- Ce3B2N4(100) slab in Immm: r2SCAN surface energy 1.5 J/m²
- cubic perovskite lead titanium oxide: HSE06 formation energy -2.3 eV per atom; vs lab value: PbTiO3 (distorted CaTiO3 type, P4mm): formation enthalpy -286.5 kcal/mol (298 K)
- La2Zn7Ga in P-4m2: r2SCAN density 6.89 g/cm³, energy above competing phases 14 meV/atom, cohesive energy 2.52 eV/atom, states at Fermi level 0.53 per eV per atom
- Y2O2(O2) in C2/m, (010) surface, slab: large: the study of adsorption in HSE06 (starting from r²SCAN's structures) adsorption energy of OH by HSE06 0.59 eV
- Zn2Sn2SbAs3 in C2: r²SCAN+rVV10 density 5.62 g/cm³, energy above competing phases 14 meV/atom, cohesive energy 2.98 eV/atom
- calcium metagermanate (CaGeO3) in Cmcm: G0W0@r²SCAN computed band gap by G0W0 5.34 eV
- ScW24Mo7(211) slab in Fm-3m: r2SCAN surface energy 3.5 J/m²
- Pt3Cd2(201) slab in P4/m: r2SCAN work function 4.7 eV
- UH2I2 in P-3m1: r²SCAN+rVV10 largest atomic moment 1.67 μB, magnetisation 0.00 T
- Nb2Si in I4/mcm: r2SCAN magnetic moment 0.0 μB per atom
- Hf3ZrN in Cm: r²SCAN+rVV10 volume 19 Å³ per atom
- Na2AuSb in Cmcm: r²SCANh formation energy -0.6 eV per atom
- BaPb3O4 in P-62c: r²SCAN+rVV10 shear modulus 21 GPa, Young's modulus 52 GPa
- Ca2LaN in P4/nmm: r²SCAN+rVV10 formation energy -0.8 eV per atom
- Sr2Zn3As2O2 in I4/mmm: HSE06 formation energy -1.4 eV per atom
- Pd7Se2 in P21/c: r2SCAN density 10.53 g/cm³, energy above competing phases 17 meV/atom, cohesive energy 3.92 eV/atom, states at Fermi level 0.48 per eV per atom
- Ho2Ni2Pb(010) slab in Cmmm: r2SCAN adsorption energy of F by r2SCAN -2.745 eV
- HfSeS in P3m1: HSE06+D3 formation energy -1.7 eV per atom
- orthorhombic calcium titanium trioxide: r²SCAN, with faces that a learned potential relaxed and DFT didn't formation energy of a 5 nm particle, from slabs that a learned potential relaxed and DFT didn't -3.331 eV per atom
- ScSbO4(100) slab in Pbcn: r²SCAN+rVV10 surface energy 1.4 J/m²
- BaAl2Si2 in Pnma, (001) surface: r2SCAN adsorption energy of whole NH3 in r2SCAN -0.68 eV
- Li5AlSi2O8 in C2: r2SCAN formation energy -2.8 eV per atom
- CrNbS5 in P21/m: r²SCAN+rVV10 barrier to sliding 4.77 meV/Å², barrier to sliding, at the harder gap if there are two 4.77 meV/Å²
- Li6MnCl8 in Fm-3m: r²SCAN+U formation energy -2.0 eV per atom